Calculated properties

Task: estimate the LAK ΔSCF on r²SCAN geometries result for an In atom (with a share of the trapped electrons; neighbours O at 2.11, 2.14, 2.32 and 2.47 Å; nearest metal Ga at 2.64 Å; 1.71 Å from the defect) at an O vacancy (charge 0; the missing O was bonded to 1 In and 2 Ga; nearest metals Ga at 1.6 Å, In at 1.7 Å, Ga at 2.5 Å, Zn at 3.0 Å and Ga at 3.5 Å) in low-density amorphous InGaZnO4 (5.53 g/cm³) (remark: not checked against measurements; a learned potential made the glass).
Answer: core-level In 3d binding-energy shift (relative to its element's mean in the defect-free film) -0.17 eV